First-principles data

Q: What does rev-vdW-DF2 give for the surface reaction between MoO₂F₂* and AlH₃* giving AlH₃F* and MoO₂F* on molybdenum (110) (remark: this method missed its lab check; a much lower path may exist; DFT didn't follow the whole path; a reactant or product has no intact minimum)?
A: The E_act vs. separately adsorbed reactants is 1.22 eV.

Q: What does optB88-vdW//rev-vdW-DF2 give for the reaction Ru(EtCp)(dmpd)* + O* → Ru(EtCp)* + CH3C(CH2)CHC(CH2)(CH3)O* on Ru(10-15) (dmpd: 2,4-dimethylpentadienyl) (remark: the same calculation in rev-vdW-DF2 missed its lab check; the saddle is only one stage's, and another may be higher; a lower path, on which other bonds change too, may exist; the barrier may be far too high, as the path may not begin at the reactant's lowest pose; DFT didn't follow the whole path)?
A: The E_act vs. separately adsorbed reactants is 3.49 eV.